low-density amorphous InGaZnO₄ (mass density 5.53 g/cm³) containing an Cl_i defect, at a site where it rests at charge -1 as a chloride ion, with Cl bonded to Zn at 2.32 Å, Fermi level at the conduction band minimum, against ½Cl2 / hybrid DFT (HSE06) (remark: a learned potential made the glass; not checked against measurements; one site in one model) / formation energy of the defect in the -1 charge state: -1.18 eV
Au₃Lu [No. 59], at the r2SCAN equilibrium geometry, lattice constants ordered a < c < b / r²SCAN + spin-orbit coupling / ρ₀λ product along a (constant mean free path approximation): 13.3 ×10⁻¹⁶ Ω m² / product of bulk resistivity and electron mean free path for current along b, with constant mean free path: 12.8 ×10⁻¹⁶ Ω m² / ρλ along the c axis at constant λ: 19.1 ×10⁻¹⁶ Ω m² / ρλ (constant λ, from direction-averaged σ): 14.6 ×10⁻¹⁶ Ω m²
NF₃ on the fully Si–OH terminated 4H-SiC(0001) surface, 1.02 intact molecules per nm² / rev-vdW-DF2//r²SCAN+rVV10 (remark: not checked against measurements; an idealized termination) / adsorption energy (negative if bound): -0.16 eV
α-cristobalite SiO₂(101) surface with a single-silanol density of 4.9 nm⁻², reaction O-Sn(NMe2)3* + H2O + H2O → O-Sn(NMe2)2(OH)* + HNMe2 + H2O (co-reactant's ligand exchange; following O-H* + Sn(NMe2)4 → O-Sn(NMe2)3* + HNMe2; the grafted Sn is bonded to one O of the surface), in-plane supercell area 1.63 nm² / rev-vdW-DF2//r²SCAN+rVV10 (remark: r2SCAN+rVV10 missed its lab check on barriers) / Ea from the adsorbed state: 0.19 eV / ΔE‡ measured from the infinitely separated reactants: -0.99 eV / reverse barrier height with respect to the products in their adsorbed state: 0.50 eV / energetic span of the reaction path, desorption included (largest rise from any state to a later one): 1.30 eV